HfNbO₄ (Pmmn, no. 59), (100) face, 5.4 Å thick
functional: r2SCAN+SOC
N(E) within ~0.2 eV of E_F: 0.277 states/eV per atom

AgAu₂Sn (Cmcm, no. 63), (001) face, 9.8 Å thick
functional: DFT (PBEsol)
remark: doubtful
N(E) within ~0.2 eV of E_F: 0.348 states/eV per atom

CdSnTe₃ (R3m, no. 160), (112̄0) face, 6.6 Å thick
functional: DFT (PBE)
N(E) within ~0.2 eV of E_F: 0.503 states/eV per atom

NiZnSn2, (10-10) film, about 7 Å thick, with In for the outermost Sn
functional: DFT (PBE)
remark: doubtful
N(E) within ~0.2 eV of E_F: 0.556 states/eV per atom

Ir₂LaSi₂ (I4/mmm, no. 139), (100) face, 4.1 Å thick
functional: DFT (PBE)
N(E) within ~0.2 eV of E_F: 0.708 states/eV per atom

AlSb (I-4m2), (100) surface, 5.5 Å film
functional: DFT (r2SCAN)
N(E) within ~0.2 eV of E_F: 0.292 states/eV per atom

B20 chromium monosilicide, (001) face, 6.8 Å thick
functional: DFT-LDA
remark: doubtful
N(E) within ~0.2 eV of E_F: 0.898 states/eV per atom

MnP-type nickel monosilicide (Pnma, no. 62), (001) face, 11.0 Å thick
functional: vdW-DF-cx
N(E) within ~0.2 eV of E_F: 0.377 states/eV per atom

C₂SiW (Pmn2₁, no. 31), (010) face, 13.3 Å thick
functional: DFT (r2SCAN)
N(E) within ~0.2 eV of E_F: 0.729 states/eV per atom

4Hb-tantalum(IV) selenide (P6₃/mmc, no. 194), 2D slab, number of layers: 4
functional: DFT-LDA
N(E) within ~0.2 eV of E_F: 0.634 states/eV per atom

PdNi3 (Pmmm), (110) surface, 8.3 Å film
functional: WC
N(E) within ~0.2 eV of E_F: 1.717 states/eV per atom
spin polarization around the Fermi energy: -82.26 %
largest local spin magnetic moment μ_spin: 0.753 μB

AgAl₂Ti (P4/mmm, no. 123), (110) face, 6.1 Å thick
functional: DFT (PBE)
N(E) within ~0.2 eV of E_F: 0.900 states/eV per atom

eta-AuSn₄ (Ccce, no. 68), (001) face, 9.8 Å thick
functional: DFT (PBE)
N(E) within ~0.2 eV of E_F: 0.473 states/eV per atom

AlNaSi, (100) surface slab, thickness of about 8 Å, with substitution of the outermost Al by Zn
functional: r2SCAN+D3(BJ)
remark: doubtful
N(E) within ~0.2 eV of E_F: 0.618 states/eV per atom

NbSiTa, (112̄0) surface slab, thickness of about 8 Å, with substitution of the outermost Si by C
functional: DFT (PBE)
N(E) within ~0.2 eV of E_F: 0.832 states/eV per atom

NiO (Fm-3m), (110) surface, 7.2 Å film
functional: rev-vdW-DF2
remark: doubtful
N(E) within ~0.2 eV of E_F: 0.970 states/eV per atom